MGGAC gives the monoclinic Pd4AuIn (100) surface (space group C2/m, No. 12) (d_slab = 16.8 Å) a work function of 4.45 eV.